Computed values

PBEsol at r2SCAN's lattice predicts that Ga on Hf's site next to interstitial H in HfZrO4 [Pc] (polar orthorhombic phase, Hf and Zr in alternate (001) planes, charge -2, C1 symmetry, local vibrational mode: the 2nd highest of 3) (remark: the structure may be metastable in r2SCAN) has a harmonic wavenumber of 1324 cm⁻¹.
HSE06 on r2SCAN+rVV10 geometries predicts that h-BN-like GaN with 16.7% Gd substitution on the cation sublattice, layers constrained to be planar (clamped to the wurtzite phase's (0001) plane at 0% biaxial strain, one quasi-random Ga40Gd8N48 cell) (remark: not checked against measurements) has a film energy relative to the wurtzite-type film of 458.5 meV per formula unit.
HSE06 on r2SCAN geometries predicts that an O atom (neighbours Ga at 1.87 Å (which has 4 O), Ga at 1.89 Å (4 O), In at 2.11 Å (5 O); 2.23 Å from the defect) at an O vacancy (charge 0; the missing O was bonded to 3 Ga; nearest metals Ga at 1.5 Å, Ga at 1.6 Å, Ga at 2.3 Å, In at 3.1 Å and Ga at 3.4 Å) in indium gallium oxide (amorphous, 1 In per 5 Ga) (remark: such values missed their lab check; a learned potential made the glass) has a ¹⁷O C_Q of 5.90 MHz and an EFG asymmetry parameter η of 0.69.
rev-vdW-DF2 predicts that SiHOC(CH3)(CHC(CH3)(O)) adsorbed on Ni/Si-terminated NiSi(010) (axes b < a < c) has a minimum bond length from adsorbed-species carbon to surface silicon of 1.99 Å, a minimum bond length from adsorbed-species oxygen to surface silicon of 1.68 Å, a minimum bond length from adsorbed-species silicon to surface nickel of 2.25 Å, a minimum Si-Si bond length between adsorbate and surface of 2.40 Å, a longest C–C bond in the adsorbed species of 1.54 Å and a maximum C-O bond length within the adsorbate of 1.46 Å.